First-principles data

| Crystal | Space group | System | Functional | Remark | Surface energy γ [J m⁻²] |
|---|---|---|---|---|---|
| orthorhombic ZrGe (001) | Pnma, orthorhombic | 8.1 Å thick | r2SCAN | - | 1.38 |
| Sc5Sb4S | I4/mmm | (100) surface, 8.1 Å film | r2SCAN | - | 1.03 |
| trigonal CdZn2Se3 (10-10) | P31m, trigonal | 18.4 Å thick | r2SCAN | - | 0.33 |
| tetragonal MgAu5Cu4 (101) | P4/mmm, tetragonal | 12.4 Å thick | PET-OMat-S (machine-learned potential) | - | 1.17 |
| tetragonal TiSiSb (100) | P4/nmm, tetragonal | 10.8 Å thick | WC | doubtful: it includes the strain energy of another functional's geometry | 1.59 |
| monoclinic FePTe (001) | P21/c, monoclinic | 5.5 Å thick | PBEsol | - | 0.98 |
| tetragonal Pt4Cu (100) | I4/m, tetragonal | 9.1 Å thick | LDA | doubtful: it includes the strain energy of another functional's geometry | 3.05 |
| rhombohedral Sc4RhNi2 (0001) | R-3m, rhombohedral | 21.6 Å thick | LDA | doubtful: it includes the strain energy of another functional's geometry | 1.31 |
| orthorhombic Ba2SrAg (100) | Pnma, orthorhombic | 8.5 Å thick | r2SCAN+SOC | doubtful: it includes the strain energy of another functional's geometry | 0.43 |
| BaAu2BiSb | P4/nmm | (100) surface, 7.4 Å film | SOGGA | doubtful: it includes the strain energy of another functional's geometry | 0.64 |
| tetragonal ScGeSe (100) | P4/nmm, tetragonal | 9.2 Å thick | N12 | doubtful: it includes the strain energy of another functional's geometry | 1.09 |
| trigonal Rb2YScS4 (11-20) | P-3m1, trigonal | 7.8 Å thick | r2SCAN+D3(BJ)-ATM | - | 0.67 |
| orthorhombic CaMg5Ag2 (100) | Immm, orthorhombic | 7.2 Å thick | HSE06 | doubtful: it includes the strain energy of another functional's geometry | 0.73 |
| orthorhombic Sc2Ru3Al (100) | Cmmm, orthorhombic | 8.7 Å thick | HSE06 | doubtful: it includes the strain energy of another functional's geometry | 2.11 |
| cubic Fr2NaFeCl6 (110) | Fm-3m, cubic | 7.3 Å thick | r2SCAN+rVV10 | doubtful: it includes the strain energy of another functional's geometry | 0.30 |
| UB12 | Fm-3m | (001) surface, 3.7 Å film | PBEsol | - | 4.11 |
| hexagonal TaSn2 (0001) | P6222, hexagonal | 4.9 Å thick | HSE06 | doubtful: it includes the strain energy of another functional's geometry | 1.25 |
| tetragonal Ti3InAl2 (110) | P4/mmm, tetragonal | 4.0 Å thick | HSE06 | doubtful: it includes the strain energy of another functional's geometry | 1.74 |
| trigonal HfTi3As2P2 (11-20) | P3m1, trigonal | 7.1 Å thick | HSE06 | doubtful: it includes the strain energy of another functional's geometry | 1.73 |
| HfAuAg | P4/mmm | (110) surface, 9.9 Å film | HSE06 | doubtful: it includes the strain energy of another functional's geometry | 1.25 |
| Pd2NiGe4 | R-3m | (11-20) surface, 9.6 Å film | HSE06 | doubtful: it includes the strain energy of another functional's geometry | 0.97 |
| TiTa2W8 | C2/m | (100) surface, 15.6 Å film | EAM (force field) | - | 2.72 |
| monoclinic CsCdInP2 (100) | C2/m, monoclinic | 6.8 Å thick | PBEsol | - | 0.27 |
| full-Heusler HfNi2Sn (110) | Fm-3m, cubic | 11.0 Å thick | optB86b-vdW | doubtful: it includes the strain energy of another functional's geometry | 1.80 |
| hexagonal IrRhZn4Si2 (11-20) | P-6m2, hexagonal | 4.0 Å thick | r2SCAN | - | 1.61 |
| PtAu2 | P-3m1 | (10-10) surface, 12.2 Å film | TM | doubtful: it includes the strain energy of another functional's geometry | 1.67 |
| monoclinic MgGa5 (110) | C2/m, monoclinic | 11.0 Å thick | r2SCAN | doubtful: it includes the strain energy of another functional's geometry | 0.55 |
| hexagonal SnBr2 (10-10) | P63/m, hexagonal | 14.3 Å thick | HSE06 | - | 0.03 |
| Nb2MoGa2 | P4/mbm | (101) surface, 7.8 Å film | HSE06 | doubtful: it includes the strain energy of another functional's geometry | 2.48 |
| trigonal Co2Ni7 (11-20) | P-31m, trigonal | 8.5 Å thick | EAM (force field) | - | 2.07 |
| monoclinic Au8Al (100) | C2/m, monoclinic | 13.2 Å thick | r2SCAN | - | 1.06 |
| monoclinic Y3Sc7 (110) | C2/m, monoclinic | 9.0 Å thick | r2SCAN+D3(BJ)-ATM | doubtful: it includes the strain energy of another functional's geometry | 1.33 |